At the r²SCAN level, Pa₃WN₇ (C222₁) shows a formation energy relative to the convex hull of 17 meV per atom, a cohesive energy per atom of 7.06 eV atom⁻¹, a mass density of 10.84 g/cm^3 and an energy of formation including the spin-orbit interaction of -1.567 eV atom⁻¹.
According to r²SCAN+rVV10, HgSnCl₂ (R-3m) has a number of electrons in occupied 5d states per Hg atom of 10, a mercury 5d band centre (filled states only, valence band top at zero) of -4.28 eV, a number of electrons in occupied 5s states per Sn atom of 2.0, a tin 5s band centre (filled states only, valence band top at zero) of -5.33 eV, a number of electrons in occupied 5p states per Sn atom of 1.3 and a number of electrons in occupied 3p states per Cl atom of 5.4.
At the r²SCAN level, Ag6Zn3Al (P21/m) shows a ρλ along the worst axis of 15.5 ×10⁻¹⁶ Ω m².
According to r²SCAN, Fe₂Rh₃Al (Cmmm) has a colour parameter L* of 79, a CIELAB red-green coordinate a* of 1, a b* value of 0.00 and a C* of 1.
At the r²SCAN level, Nd4FeOS6 (P63mc) shows a number of electrons in occupied 3p states per S atom of 4.8 and a sulfur 3p band centre (filled states only, valence band top at zero) of -2.72 eV.
At the r²SCAN level, ScOs2 (P63/mmc) shows a Sc 3d PDOS at EF (states/eV/Sc atom) of 0.48 and an Os 5d PDOS at EF (states/eV/Os atom) of 0.96.
According to r²SCAN+rVV10, C₁₄H₈Li₂O₄ (P2₁/c) has an E(VB) − E(VB−1) of 0.00 eV.
According to r²SCAN with spin–orbit coupling, La₂Ag₂O₂TeSe (P4mm) has an Eg (r2SCAN+SOC) of 1.45 eV.
According to r²SCAN, CrPt2Si3 (Pmc21) has a d ln μ/d ln V of the magnetic moment μ of 4.19 and a bulk modulus of elasticity of 190 GPa.
According to r²SCAN, Ag₄(SO₄)Te (P2₁3) has a number of electrons in occupied 3p states per S atom of 1.2, a sulfur 3p band centre (filled states only, valence band top at zero) of -7.13 eV, a number of electrons in occupied 2p states per O atom of 4.9 and an oxygen 2p band centre (filled states only, valence band top at zero) of -3.93 eV.
At the r²SCAN+rVV10 level, C₁₅H₁₃ClN₂O₃ (P-1) shows an electron effective mass m* of 2.70 m₀.
According to r²SCAN, PdSnTe (P2₁3) has a C11 of 150 GPa, a C12 of 54.0 GPa and a C44 of 27.1 GPa.
At the r²SCAN+rVV10 level, Ba₂GeS₅ (Cm) shows an average Bader charge of Ba of 1.52 e, an average Bader charge of Ge of 1.32 e and an average Bader charge of S of -0.87 e.
At the r²SCAN level, Cr2RuRh9 (P4/mmm) shows a Cr–Rh nearest-neighbor distance of 2.65 Å, a dNN(Rh–Rh) of 2.67 Å and a Ru–Rh nearest-neighbor distance of 2.67 Å.
According to r²SCAN, V5Al (Cmmm) has a number of electrons in occupied 3d states per V atom of 3.9, a DOS-weighted average of E − EF over occupied V 3d states of -1.68 eV, a number of electrons in occupied 3p states per Al atom of 2.6 and a DOS-weighted average of E − EF over occupied Al 3p states of -2.85 eV.
At the r²SCAN+rVV10 level, Y₃Bi₂As (I4/mmm) shows a DOS-weighted average of E − EF over occupied As 4s states of -10.51 eV, a number of electrons in occupied 4p states per As atom of 4.0 and a DOS-weighted average of E − EF over occupied As 4p states of -2.50 eV.